Computed values

| Crystal | Case | Theory | Remark | d<sub>min</sub>(C_ads-Ti_surf) [Å] |
|---|---|---|---|---|
| CO adsorbed on TiN(111), with a full layer of F in the places of the next N | coverage 1.08 per nm², intact | vdW-DF2 | an idealized termination; a bond of the surface opens | 1.90 |